First-principles data

Ti-Ta-Nb-Al compound Ti$_2$TaNbAl$_{12}$ (space group Pmmm), point defect $\mathrm{Ta_{Ti}}$[0], supercell of 32 atoms
functional: rSCAN
DOS within ~0.4 eV of E$_F$: 0.261 states/eV per atom

NbNiAl2 (space group I-4m2)
functional: DFT (PBEsol)
DOS within ~0.4 eV of E$_F$: 0.812 states/eV per atom

FeSi-type manganese silicide, point defect $\mathrm{Vac_{Si}}$[0], supercell of 32 atoms
functional: DFT (PBEsol)
DOS within ~0.4 eV of E$_F$: 0.811 states/eV per atom
degree of spin polarisation around E$_F$: -17.32 %
net spin magnetization integrated over the cell: 17.21 μB
highest spin moment of any atom: 1.881 μB

Pt5SSe5Te4 (space group Cm), Sb substituting for Pt (next to 2 Se and 4 Te), 10% Sb
functional: PBE+D3(BJ)
DOS within ~0.4 eV of E$_F$: 0.334 states/eV per atom

TaNbSSe$_3$ (space group P3m1), point defect $\mathrm{Vac_{Ta}}$[0], supercell of 24 atoms
functional: PBE+D3(BJ)
DOS within ~0.4 eV of E$_F$: 0.585 states/eV per atom

Al$_3$S$_4$ (aluminum sulfide) (space group Fd$\bar{3}$m)
functional: revPBE+D3(BJ)
remark: doubtful
DOS within ~0.4 eV of E$_F$: 0.229 states/eV per atom

Ni$_2$TlS$_2$ (nickel thallium sulfide) (space group I4/mmm), point defect $\mathrm{Se_{S}}$, substitution level 1/10
functional: LAK
DOS within ~0.4 eV of E$_F$: 0.891 states/eV per atom

Ta$_3$TiC$_4$ (tantalum titanium carbide) (space group Pm$\bar{3}$m), point defect $\mathrm{W_{Ti}}$, 25% W-doped
functional: DFT (PBE)
remark: doubtful
DOS within ~0.4 eV of E$_F$: 0.340 states/eV per atom

Nb-W-Mo compound Nb$_2$W$_3$Mo$_2$ (space group R3m), point defect $\mathrm{Vac_{W}}$[0] (next to 4 Mo, 4 Nb and 6 W), supercell of 28 atoms
functional: DFT (PBE)
DOS within ~0.4 eV of E$_F$: 0.598 states/eV per atom

rutile iridium(IV) oxide, point defect $\mathrm{F_{O}}$, substitution level 1/16
functional: DFT (PBE)
DOS within ~0.4 eV of E$_F$: 0.484 states/eV per atom

WSiC$_2$ (space group P3m1), point defect $\mathrm{Mo_{W}}$ (site 2 of 2), substitution level 1/8
functional: DFT (PBEsol)
remark: doubtful: the cells may differ in a second way, such as a distortion that only some of them made, so their differences needn't come from the stated change
DOS within ~0.4 eV of E$_F$: 0.359 states/eV per atom

Ti$_5$Al$_2$C$_3$ (titanium aluminum carbide) (space group R$\bar{3}$m)
functional: DFT (PBE)
DOS within ~0.4 eV of E$_F$: 0.340 states/eV per atom

Hg-Ti compound HgTi$_3$ (space group Pm$\bar{3}$m), point defect $\mathrm{Cd_{Hg}}$, substitution level 1/8
functional: DFT-LDA
DOS within ~0.4 eV of E$_F$: 1.309 states/eV per atom

LaPd2As2 (space group I4/mmm)
functional: DFT (PBEsol)
DOS within ~0.4 eV of E$_F$: 0.359 states/eV per atom

TaSiC$_2$ (space group P3m1)
functional: vdW-DF-cx
remark: doubtful
DOS within ~0.4 eV of E$_F$: 0.404 states/eV per atom

WTaS3Se (space group P3m1), neutral Cu interstitial, 36-atom cell
functional: DFT-LDA
DOS within ~0.4 eV of E$_F$: 0.438 states/eV per atom

Au-Cu-Sn compound Au$_2$CuSn$_3$ (space group R$\bar{3}$c), point defect $\mathrm{In_{Au}}$, 25% In-doped
functional: r2SCAN+SOC
DOS within ~0.4 eV of E$_F$: 0.365 states/eV per atom

TaSnSe$_4$ (tantalum tin selenide) (space group P$\bar{3}$m1)
functional: optB88-vdW
DOS within ~0.4 eV of E$_F$: 0.322 states/eV per atom

ScRuP (scandium ruthenium phosphide) (space group P$\bar{6}$2m)
functional: WC
DOS within ~0.4 eV of E$_F$: 0.369 states/eV per atom

WTi$_3$Si$_2$Ge$_2$ (space group Pm)
functional: DFT (PBEsol)
DOS within ~0.4 eV of E$_F$: 0.600 states/eV per atom

HfSTe (space group P-6m2), Cl substituting for S, 1 in 8
functional: vdW-DF2
DOS within ~0.4 eV of E$_F$: 0.578 states/eV per atom

BaMg$_2$Zn$_2$Si$_3$ (barium magnesium zinc silicide) (space group P$\bar{4}$m2), point defect $\mathrm{Si_{Mg}}$[0], supercell of 32 atoms
functional: DFT (PBEsol)
DOS within ~0.4 eV of E$_F$: 0.221 states/eV per atom

Al2Cu (space group P-3m1), Co substituting for Cu, 1 in 9
functional: TPSS
remark: doubtful
DOS within ~0.4 eV of E$_F$: 0.308 states/eV per atom

PtPdGeSi (space group P2$_1$/m), point defect $\mathrm{Cu_{Pt}}$, 25% Cu-doped
functional: DFT (PBEsol)
DOS within ~0.4 eV of E$_F$: 0.302 states/eV per atom